Simulation summary

Fe2 Na1 S4 in P2/m, No. 10
functional: MACE-MPA-0 (machine-learned potential)
remark: without LO-TO splitting
highest optical phonon frequency at Γ: 298 cm⁻¹